Calculations on CuWN₂ [P6₃/mmc] with PET-OMat-S (machine-learned potential) yield a formation energy from the elements of 0.06 eV/atom.

Calculations on TiAl [P4/nmm] (-1.5% strain along [100], no Poisson relaxation) with vdW-DF-cx yield a DOS within ~0.2 eV of EF of 0.909 states/eV per atom, an E(ε) − E(0) of 2.156 meV per atom and a longitudinal stress in uniaxial tension (+) or compression (−) of -3.059 GPa.

With PET-OMat-S (machine-learned potential), we obtain for Zr₃Al₃C₅ [P6₃/mmc] ((112̄0)-plane biaxial strain: -1.2%) an E(ε) − E(0) of 4.628 meV per atom and an average in-plane normal stress (+ tensile, − compressive) of -5.096 GPa.

With GFN1-xTB (tight binding), we obtain for 2H-SiGe ((0001) plane strained biaxially by +3%, remaining dimensions unchanged) an E(ε) − E(0) of 21.47 meV per atom and an average in-plane normal stress (+ tensile, − compressive) of 4.501 GPa.

With LDA (VWN), we obtain for 1T-PtSe2 [P-3m1] (at 2 GPa) a DOS within ~0.2 eV of EF of 0.253 states/eV per atom.

With DFT-PBEsol, we obtain for TaNbN₂ [P6̄] a cell volume per atom of 11.2 Å^3/atom.

Calculations on Cs2FBr [R-3m] (on the lattice of Cs2FCl) with PET-MAD-S 1.6 (machine-learned potential) yield a lowest q = 0 optical phonon frequency ν_opt (minus sign if imaginary) of 58.98 cm^-1.

Calculations on Ba₂SnTi₃O₉ [P4/mmm] with DFT-PBEsol yield a D_calc of 6.130 g/cc, a mean nearest-neighbour distance of 2.128 angstrom, an a of 3.949 angstrom, a c-axis length of 11.83 angstrom and an average nearest-neighbor distance at the 12-coordinate Sn site of 2.767 angstrom.